Simulation summary

OH⁻-mediated Si–O bond scission in aqueous SiF<sub>3</sub>-OSi(CH<sub>3</sub>)<sub>3</sub> (a molecular model of a silylated oxide or low-dielectric-constant film), associative pathway, 3 additional explicit waters, etchant concentration 1 mol/L by PBE0-D3(BJ)/SMD//B3LYP-D4 (remark: this method missed its lab check) → ΔG(separated reactants → product complex) at 25 °C -46.8 kJ mol⁻¹
aqueous acid attack by H<sub>3</sub>O⁺ on cluster-modeled GeO<sub>2</sub> (Ge(OH)<sub>3</sub>-OGe(OH)<sub>3</sub>) with hydrolytic Ge-O bond rupture, associative pathway, 3 additional explicit waters, etchant concentration 1 mol/L by ωB97M-V/SMD//B3LYP-D4 (remark: this method missed its lab check; probably too high, as the hydronium must stay beside the bond) → ΔG(separated reactants → product complex) at 25 °C 36.4 kJ mol⁻¹
F⁻-mediated aqueous-phase reaction of H2O with the silicon cluster model Si(SiH<sub>3</sub>)(OH)<sub>2</sub>-SiH<sub>3</sub> that breaks the Si–Si bond, associative pathway, 3 additional explicit waters, etchant concentration 1 mol/L by LC-ωPBE-D3(BJ)/SMD//B3LYP-D4 (remark: this method missed its lab check) → ΔG(separated reactants → product complex) at 25 °C -90.0 kJ mol⁻¹
attack by H<sub>2</sub>O<sub>2</sub>, with retention of its O–O bond, that ruptures the Sc–O bond of a Sc(OH)<sub>2</sub>(H<sub>2</sub>O)-OSc(OH)<sub>2</sub>(H<sub>2</sub>O) cluster representing Sc<sub>2</sub>O<sub>3</sub> in aqueous medium, 3 additional explicit water molecules, 1 M etchant, pathway in which the metal first binds the incoming group by ωB97M-V/C-PCM//B3LYP-D4 (remark: this method missed its lab check; includes the metal's uptake of water; the metal may hold too few waters; forms with a further bridge, which can be much lower, were left out) → ΔG(separated reactants → product complex) at 25 °C -65.1 kJ mol⁻¹
aqueous oxidation of the Si-Si bond of SiF-Si across the dimer of a nine-atom cage cut from Si(100) and capped with H (a cluster model of silicon) by HO2⁻, multistep oxidation in 1 M etchant with 3 extra explicit solvent waters by ωB97M-V/C-PCM//B3LYP-D4 (remark: this method missed its lab check) → ΔG(separated reactants → product complex) at 25 °C -530.2 kJ mol⁻¹
aqueous cleavage of the Ge-O bond of Ge(GeH3)3-OH (a cluster model of germanium) by HF2⁻, associative pathway, 3 additional explicit waters, etchant concentration 1 mol/L by r2SCAN-D4/SMD//B3LYP-D4 (remark: this method missed its lab check) → ΔG(separated reactants → product complex) at 25 °C 9.1 kJ mol⁻¹
the aqueous cleavage of the Si-O bond of Si(OH)2F-OSiH3 (a cluster model of SiO2) by H2SO4, 3 further explicit waters, etchant at 1 mol/L, its parts already together, associative path by PBE0-D3(BJ)/SMD//B3LYP-D4 (remark: this method missed its lab check) → ΔG(separated reactants → product complex) at 25 °C 39.9 kJ mol⁻¹
aqueous cleavage of the Ge-O bond of GeF3-OSiH3 (a cluster model of SiGe's oxide) by H2O2 (keeping its O-O bond), associative pathway, 3 additional explicit waters, etchant concentration 1 mol/L by r2SCAN-D4/SMD//B3LYP-D4 (remark: this method missed its lab check) → ΔG(separated reactants → product complex) at 25 °C -15.5 kJ mol⁻¹
H<sub>3</sub>PO<sub>4</sub>-assisted hydrolysis of the Si–N bond in the silicon nitride cluster model Si(NHSiH<sub>3</sub>)<sub>2</sub>(NH<sub>2</sub>)-NH<sub>2</sub> in aqueous solution, associative pathway, 3 additional explicit waters, etchant concentration 1 mol/L by ωB97M-V/C-PCM//B3LYP-D4 (remark: this method missed its lab check) → ΔG(separated reactants → product complex) at 25 °C -56.7 kJ mol⁻¹
cleavage by aqueous HF of the Ge–N bond in a Ge(OH)<sub>3</sub>-NHGe(OH)<sub>3</sub> cluster modeling the oxidized surface of germanium nitride, associative pathway, 3 additional explicit waters, etchant concentration 1 mol/L by ωB97M-V/C-PCM//B3LYP-D4 (remark: this method missed its lab check) → ΔG(separated reactants → product complex) at 25 °C -4.1 kJ mol⁻¹
the aqueous cleavage of the In-As bond of InCl2(H2O)-AsH2 (a cluster model of InAs) by HBr, 3 further explicit waters, etchant at 1 mol/L, its parts already together, a path on which the metal first binds the new group by ωB97M-V/SMD//B3LYP-D4 (remark: this method missed its lab check; includes the metal's uptake of water; the metal may hold too few waters) → ΔG(separated reactants → product complex) at 25 °C -13.7 kJ mol⁻¹
aqueous-phase attack of the H<sub>2</sub>F<sub>3</sub>⁻ ion that cleaves the Si–N bond of Si(NH<sub>2</sub>)<sub>2</sub>F-NHSiH<sub>3</sub> (a cluster representing silicon nitride), associative pathway, 3 additional explicit waters, etchant concentration 1 mol/L by ωB97M-V/C-PCM//B3LYP-D4 (remark: this method missed its lab check) → ΔG(separated reactants → product complex) at 25 °C -60.7 kJ mol⁻¹
splitting of SiF<sub>3</sub>–CH<sub>3</sub> (a cluster mimicking low-k organosilica) at the Si–C bond by HF<sub>2</sub>⁻ under aqueous conditions, associative pathway, 4 additional explicit waters, etchant concentration 1 mol/L by LC-ωPBE-D3(BJ)/SMD//B3LYP-D4 (remark: this method missed its lab check) → ΔG(separated reactants → product complex) at 25 °C -120.6 kJ mol⁻¹
Si(OSiH<sub>3</sub>)<sub>2</sub>(NH<sub>2</sub>)-NHSiH<sub>3</sub> + OH⁻ reaction in water (Si–N cleavage, silicon oxynitride cluster model), associative pathway, 3 additional explicit waters, etchant concentration 1 mol/L by PBE0-D3(BJ)/SMD//B3LYP-D4 (remark: this method missed its lab check) → ΔG(separated reactants → product complex) at 25 °C -17.4 kJ mol⁻¹
H<sub>2</sub>SO<sub>4</sub>-assisted hydrolysis of the Si–N bond in the silicon nitride cluster model Si(OH)<sub>3</sub>-N(SiH<sub>3</sub>)<sub>2</sub> in aqueous solution, 3 additional explicit water molecules, 1 M preassociated etchant, associative pathway by PBE0-D3(BJ)/SMD//B3LYP-D4 (remark: this method missed its lab check) → ΔG(separated reactants → product complex) at 25 °C -5.5 kJ mol⁻¹
ethylenediamine-promoted aqueous Si-Si hydrolysis in SiH(SiH<sub>3</sub>)<sub>2</sub>-SiH<sub>3</sub> (Si cluster model), associative pathway, 3 additional explicit waters, etchant concentration 1 mol/L by PBE0-D3(BJ)/SMD//B3LYP-D4 (remark: this method missed its lab check) → ΔG(separated reactants → product complex) at 25 °C -17.8 kJ mol⁻¹
Si(OSiH<sub>3</sub>)<sub>2</sub>(OH)–OSiH<sub>3</sub> + H2O (aqueous Si–O cleavage, SiO<sub>2</sub> cluster model), 3 additional explicit water molecules, pure water, associative mechanism by PBE0-D3(BJ)/SMD//B3LYP-D4 (remark: this method missed its lab check) → ΔG(separated reactants → product complex) at 25 °C 21.1 kJ mol⁻¹
breaking of the silicon-silicon bond in SiH<sub>2</sub>(OH)-SiH(SiH<sub>3</sub>)<sub>2</sub> (a molecular model of silicon) by HF under aqueous conditions, associative pathway, 3 additional explicit waters, etchant concentration 1 mol/L by LC-ωPBE-D3(BJ)/SMD//B3LYP-D4 (remark: this method missed its lab check) → ΔG(separated reactants → product complex) at 25 °C -75.9 kJ mol⁻¹
Si-Si bond-breaking attack of OH⁻(aq) on the Si(SiH<sub>3</sub>)<sub>2</sub>(OH)-SiH<sub>3</sub> cluster model of silicon, 1 further explicit water, etchant at 1 mol/L, associative path by DLPNO-CCSD(T)/CBS//B3LYP-D4 plus ωB97M-V/SMD solvation (remark: this method missed its lab check; with so few waters the separated reactants lie too high, so the etchant seems too reactive) → ΔG(separated reactants → product complex) at 25 °C -107.0 kJ mol⁻¹
Sn-O bond breaking by HF<sub>2</sub>⁻(aq) in SnO<sub>2</sub> modeled as a Sn(OH)<sub>3</sub>-OSn(OH)<sub>3</sub> cluster, 3 additional explicit water molecules, 1 M etchant, pathway in which the metal first binds the incoming group by ωB97M-V/SMD//B3LYP-D4 (remark: this method missed its lab check; includes the metal's uptake of water; the metal may hold too few waters; forms with a further bridge, which can be much lower, were left out) → ΔG(separated reactants → product complex) at 25 °C -102.1 kJ mol⁻¹
aqueous-phase rupture of the Sn–O linkage in Sn(OH)<sub>3</sub>-OSn(OH)<sub>3</sub>, a cluster mimicking SnO<sub>2</sub>, by a pair of HF molecules, route starting with metal binding of the new group, in 1 M pre-associated etchant with 3 extra explicit solvent waters by PBE0-D3(BJ)/SMD//B3LYP-D4 (remark: this method missed its lab check; includes the metal's uptake of water; the metal may hold too few waters; forms with a further bridge, which can be much lower, were left out) → ΔG(separated reactants → product complex) at 25 °C -102.8 kJ mol⁻¹
aqueous-phase Si–O bond scission in the SiO<sub>2</sub> cluster model Si(OH)<sub>3</sub>-OSi(OH)<sub>3</sub> by HF in the presence of acetic acid, 3 additional explicit water molecules, 1 M preassociated etchant, associative pathway by LC-ωPBE-D3(BJ)/SMD//B3LYP-D4 (remark: this method missed its lab check) → ΔG(separated reactants → product complex) at 25 °C 9.9 kJ mol⁻¹
Si-Si bond-breaking attack of OH⁻(aq) on the Si(OH)<sub>3</sub>-SiH<sub>3</sub> cluster model of silicon, associative pathway, 6 additional explicit waters, etchant concentration 1 mol/L by PBE0-D3(BJ)/SMD//B3LYP-D4 (remark: this method missed its lab check) → ΔG(separated reactants → product complex) at 25 °C -109.5 kJ mol⁻¹
In-O bond breaking by HF<sub>2</sub>⁻(aq) in In<sub>2</sub>O<sub>3</sub> modeled as an InF<sub>2</sub>(H<sub>2</sub>O)-OIn(OH)<sub>2</sub>(H<sub>2</sub>O) cluster, 3 additional explicit water molecules, 1 M etchant, pathway in which the metal first binds the incoming group by PBE0-D3(BJ)/SMD//B3LYP-D4 (remark: this method missed its lab check; includes the metal's uptake of water; the metal may hold too few waters; forms with a further bridge, which can be much lower, were left out) → ΔG(separated reactants → product complex) at 25 °C -47.4 kJ mol⁻¹
attack of H<sub>3</sub>PO<sub>4</sub>(aq) that breaks the Si–N bond of Si(NHSiH<sub>3</sub>)F<sub>2</sub>-NHSiH<sub>3</sub> (a cluster representing silicon nitride), associative pathway, 3 additional explicit waters, etchant concentration 1 mol/L by ωB97M-V/SMD//B3LYP-D4 (remark: this method missed its lab check) → ΔG(separated reactants → product complex) at 25 °C -36.7 kJ mol⁻¹
Si-Si bond-breaking attack of HF<sub>2</sub>⁻(aq) on the SiH<sub>2</sub>(OH)-SiH<sub>2</sub>SiH<sub>3</sub> cluster model of silicon, associative pathway, 3 additional explicit waters, etchant concentration 1 mol/L by DLPNO-CCSD(T)/CBS//B3LYP-D4 plus ωB97M-V/SMD solvation (remark: this method missed its lab check) → ΔG(separated reactants → product complex) at 25 °C -100.4 kJ mol⁻¹
Ge-Sn bond breaking by OH⁻(aq) in GeSn modeled as a Ge(OH)<sub>3</sub>-SnH<sub>3</sub> cluster, associative pathway, 3 additional explicit waters, etchant concentration 1 mol/L by PBE0-D3(BJ)/SMD//B3LYP-D4 (remark: this method missed its lab check) → ΔG(separated reactants → product complex) at 25 °C 23.5 kJ mol⁻¹
Si-Ge bond breaking by F⁻(aq) in SiGe modeled as a SiH<sub>2</sub>(OH)-Ge(SiH<sub>3</sub>)<sub>3</sub> cluster, associative pathway, 3 additional explicit waters, etchant concentration 1 mol/L by ωB97M-V/SMD//B3LYP-D4 (remark: this method missed its lab check) → ΔG(separated reactants → product complex) at 25 °C -36.7 kJ mol⁻¹
aqueous-phase acidic hydrolysis of the silicon–nitrogen bond by H<sub>3</sub>O⁺ in silicon nitride modeled as the Si(NHSiH<sub>3</sub>)(NH<sub>2</sub>)<sub>2</sub>-NH<sub>2</sub> cluster, associative pathway, 3 additional explicit waters, etchant concentration 1 mol/L by LC-ωPBE-D3(BJ)/SMD//B3LYP-D4 (remark: this method missed its lab check) → ΔG(separated reactants → product complex) at 25 °C -119.0 kJ mol⁻¹
Si-Ge bond breaking by OH⁻(aq) in SiGe modeled as a SiH(GeH<sub>3</sub>)(OH)-GeH<sub>3</sub> cluster, associative pathway, 3 additional explicit waters, etchant concentration 1 mol/L by ωB97M-V/C-PCM//B3LYP-D4 (remark: this method missed its lab check) → ΔG(separated reactants → product complex) at 25 °C -88.9 kJ mol⁻¹
cleavage of the Si–F bond in SiF<sub>3</sub>-F by aqueous H<sub>3</sub>PO<sub>4</sub>, associative pathway, 3 additional explicit waters, etchant concentration 1 mol/L by r2SCAN-D4/SMD//B3LYP-D4 (remark: this method missed its lab check) → ΔG(separated reactants → product complex) at 25 °C 10.9 kJ mol⁻¹
NH<sub>3</sub>-assisted hydrolysis of the Si–N bond in the silicon nitride cluster model Si(NHSiH<sub>3</sub>)<sub>2</sub>F-NHSiH<sub>3</sub> in aqueous solution, associative pathway, 3 additional explicit waters, etchant concentration 1 mol/L by r2SCAN-D4/SMD//B3LYP-D4 (remark: this method missed its lab check) → ΔG(separated reactants → product complex) at 25 °C -15.7 kJ mol⁻¹